DFT results

Calculations on an O atom (of a hydroxyl; neighbours Ga at 1.88 Å (which has 4 O), Ga at 2.06 Å (6 O), In at 2.57 Å (6 O); H at 1.015 Å; 1.01 Å from the defect) at interstitial H (charge -1; as a hydroxyl; nearest metals Ga at 2.4 Å, Ga at 2.5 Å, Ga at 2.7 Å, In at 2.8 Å and Ga at 2.9 Å) in amorphous InGaZnO4 with HSE06 ΔSCF on r²SCAN geometries (remark: a learned potential made the glass; it may ionize in a larger cell; metals trap two of the electrons, and in HSE06 such forms are almost never as stable as charge +1; without the cell's charged background, about 0.2 eV higher per unit of positive charge) yield a ΔBE(O 1s) relative to the O mean in the defect-free film of 1.31 eV.